Crystal & Symmetry & Case & Method & Remark & Result \\
\hline
PdPbSe & #29 & - & rMS-RPBEl & doubtful: it includes the strain energy of another functional's geometry & energy of formation -0.3 eV/atom \\
HfNbSe2Te2 & #156 & - & PBEsol+DMFT & - & largest lasting moment of a d shell in the paramagnet 0.275 μB; largest instantaneous moment of a d shell 1.764 μB; mass enhancement of the quasiparticles 1.167 \\
Co2AgAl & #123 & - & MS0 & - & density of states within about 0.4 eV of the Fermi level 0.582 states/eV per atom; spin polarisation near the Fermi level -48.05 %; largest spin moment on one atom 1.422 μB \\
LuNbCo4 & #216 & - & DFT-PBEsol & - & volume 13 Å³/atom \\
BaSrAt4 & #164 & m/n superlattice, m = 1, n = 1 & rev-vdW-DF2 & - & mean electron mass 0.22 m_e \\
Ba2SrMgSe2S2 & #6 & m/n superlattice, m = 3, n = 3 & DFT (r2SCAN) & - & mean electron mass 0.47 m_e \\
Co4Al4GaGe & #164 & m/n superlattice, m = 2, n = 2 & DFT-PBEsol & - & density of states within about 0.4 eV of the Fermi level 0.686 states/eV per atom \\
FeIr3 & Pm-3m & - & SCAN & not the ground state; doubtful: it includes the strain energy of another functional's geometry & energy of formation 0.1 eV/atom \\
VPt4 & #87 & - & PET-OMat-S (machine-learned potential) & - & bulk modulus 234 GPa \\
Cs2AuCuTeSe & #8 & m/n superlattice, m = 1, n = 1 & DFT (r2SCAN) & - & energy of formation -0.8 eV/atom \\
U2BiSbTe2 & P21/m & 2 + 2 superlattice & PBEsol+SOC & - & net moment 0.7 μB/atom \\
BaPtGaSnGe & #38 & m/n superlattice, m = 2, n = 2 & DFT (r2SCAN) & - & energy of formation -0.7 eV/atom \\
Ag2AlGaS4 & #156 & m/n superlattice, m = 3, n = 3 & DFT-PBEsol & - & volume 18 Å³/atom \\
Hf6FeSe2 & #189 & - & DFT-PBEsol & - & calculated band gap 0.0 eV \\
CuNiAlB2 & Cmmm & 1 + 1 superlattice & PET-OMat-S (machine-learned potential) & - & volume 10 Å³/atom \\
Ca2ZnCdP2 & #8 & m/n superlattice, m = 1, n = 1 & BLYP+D3(BJ) & - & calculated band gap 1.1 eV \\